Ba6AsSe3S2 [C2/m] was studied in r²SCAN+rVV10, where its energy separation to the next valence band of the same spin equals 0.00 eV. CsMoO6P [Fddd, No. 70] was studied in r2SCAN, where its formation energy equals -2.33 eV atom⁻¹. Within r2SCAN, Ba2PdPtZn6 [Fm-3m] is found to have an average volume per atom of 23.4 Å³ per atom. NpCs2O2Br4 [C2/m, No. 12] was studied in r²SCAN+rVV10, where its formation energy relative to the convex hull equals 7 meV per atom, its E_coh equals 4.20 eV atom⁻¹, its density ρ equals 4.98 g/cm3 and its DFT+SOC formation energy equals -2.198 eV atom⁻¹. FeMnCuO4 [P4122, No. 91] was studied in r²SCAN+U, where its hole effective mass in the ab plane equals 2.2 m₀ and its hole effective mass along c equals 1.9 m₀. ReCa2Na3O6 [C2/m, No. 12] was studied in r2SCAN, where its total magnetic moment per atom equals 0.00 μ_B/atom. Ti4ZnGa5 [P4/m] was studied in r2SCAN, where its Ga 4p PDOS per atom integrated over occupied states equals 2.3 and its centroid of the occupied Ga 4p PDOS (E_F = 0) equals -3.45 eV. Within r2SCAN, Mn2VTi [P4/mmm, No. 123] is found to have an average interband ε₂ between 800 and 2500 nm of 34. Within r2SCAN, Mn5Sn [Cmmm] is found to have an average volume per atom of 16.1 Å³ per atom. Within r2SCAN, Sn3Mg4Sr [P4/mmm, No. 123] is found to have a D(E_F) with spin-orbit interaction of 0.12 per eV per atom. Within r²SCAN+rVV10, AsTe2 [C2/m, No. 12] is found to have an As–Te nearest-neighbor distance of 2.73 angstrom and a NN Te–Te separation of 2.74 angstrom. Zn2Au2AgCu2 [C2/m, No. 12] was studied in r2SCAN, where its average volume per atom equals 14.8 Å³ per atom. Cu2BaF8 [C2, No. 5] was studied in r2SCAN, where its electron density-of-states effective mass equals 13 m₀, its effective DOS N_c (T = 300 K) equals 1.1e+21 per cm³, its ΔE to next CB equals 0.02 eV, its effective mass (holes) equals 8.4 m₀, its density-of-states mass m_d* for holes equals 12 m₀ and its N_V (300 K) equals 9.8e+20 per cm³. Ir5CrP [P4/mmm, No. 123] was studied in r2SCAN, where its average Bader charge of Cr equals 1.20 e, its average Bader charge of Ir equals -0.27 e and its average Bader charge of P equals 0.13 e. VO(SeO3)·H2O [P-1] was studied in r²SCAN+U+rVV10 shifted to the HSE06 gap, where its static refractive index n(0) equals 1.90, its optical dielectric constant equals 3.61, its index of refraction n for 589 nm light equals 1.94, its birefringence Δn at long wavelengths equals 0.198, its 589 nm birefringence equals 0.210 and its Abbe value equals 33. AgInGaSn [Pmm2] was studied in r2SCAN, where its average Bader volume of Ag equals 19.5 Å^3, its average Bader volume of In equals 23.1 Å^3, its average Bader volume of Ga equals 18.4 Å^3 and its average Bader volume of Sn equals 27.0 Å^3. Within r2SCAN, Ru2LaPN [Cmcm, No. 63] is found to have a formation energy of -0.90 eV atom⁻¹. PuCe2Li3S6 [C2/m, No. 12] was studied in r2SCAN, where its average Bader volume of Li equals 4.1 Å^3, its average Bader volume of Ce equals 19.9 Å^3, its average Bader volume of Pu equals 20.2 Å^3 and its average Bader volume of S equals 32.4 Å^3. LaYRh [P21/c] was studied in r2SCAN, where its average Bader volume of La equals 28.8 Å^3, its average Bader volume of Y equals 23.4 Å^3 and its average Bader volume of Rh equals 38.9 Å^3. Within r2SCAN, Y2ScGa2 [P4/mbm] is found to have a width of the hyperbolic region of 0.00 eV and an average interband ε₂ between 800 and 2500 nm of 38. Ni3Mn3As2P [P-62m, No. 189] was studied in r2SCAN, where its average volume per atom equals 13.1 Å³ per atom. MgKAsTe3 [P21/m, No. 11] was studied in r²SCAN+rVV10, where its magnitude of C_Q(Mg) equals 2.08 MHz, its Mg NQR frequency ν_NQR (highest line) equals 0.559 MHz, its main component V_zz of the EFG tensor at As equals -7.64 ×10²¹ V/m², its EFG asymmetry parameter η at the As site equals 0.36, its magnitude of C_Q(As) equals 57.4 MHz and its As NQR frequency ν_NQR (highest line) equals 29.3 MHz. AlInBaF6 [P3m1, No. 156] was studied in r2SCAN, where its electron density-of-states effective mass equals 1.2 m₀, its effective DOS N_c (T = 300 K) equals 3.5e+19 per cm³, its ΔE to next CB equals 0.99 eV, its effective mass (holes) equals 2.3 m₀, its density-of-states mass m_d* for holes equals 4.4 m₀ and its N_V (300 K) equals 2.3e+20 per cm³. Within r²SCAN+rVV10, Bi2AlNaK2 [Ibam, No. 72] is found to have an Al–Bi nearest-neighbor distance of 2.83 angstrom, a Na–Bi nearest-neighbor distance of 3.18 angstrom and a K–Bi nearest-neighbor distance of 3.56 angstrom. Rh4ZrLa2Ge3 [P-4m2, No. 115] was studied in r2SCAN, where its unscreened Drude plasma energy equals 3.07 eV, its lowest bare plasma energy over all polarisations equals 2.32 eV, its first (lowest) plasmon energy equals 14.69 eV, its α_s (opaque sample) equals 49 %, its visible light transmission (VLT) through a 10 nm film equals 26 % and its width of the hyperbolic region equals 0.00 eV. Within r2SCAN, Ru3ZrHf2 [P-3m1, No. 164] is found to have a C_abs/V of a small sphere in water (400–700 nm) of 11 μm²/μm³ and a C_abs/V of a small sphere in water (700–1350 nm) of 4.7 μm²/μm³. Sc4RhIr [C2/c] was studied in r2SCAN, where its ρλ figure of merit along the worst transport axis equals 32.5 ×10⁻¹⁶ Ω m² and its current spin polarization equals 6 %. TaIrCsO6 [Imma, No. 74] was studied in r²SCAN shifted to the HSE06 gap, where its refractive index n_a at 589 nm equals 2.92, its index of refraction along b at a wavelength of 589 nm equals 2.61 and its RI at 589 nm (along c) equals 2.77. Within r2SCAN, SnAcCaN3 [Pmmn, No. 59] is found to have a CBM effective mass of 0.26 m₀. Within r²SCAN+rVV10, TlNaRb2Br4 [P2/m, No. 10] is found to have an average volume per atom of 35.5 Å³ per atom. Within r²SCAN+rVV10, AgLaPoS [R-3m, No. 166] is found to have a La–S nearest-neighbor distance of 2.83 angstrom and an Ag–Po nearest-neighbor distance of 2.91 angstrom. Within r²SCAN+rVV10, C6H13Cl2NO2PtS [P-1] is found to have a splitting of the top two valence bands of 0.00 eV.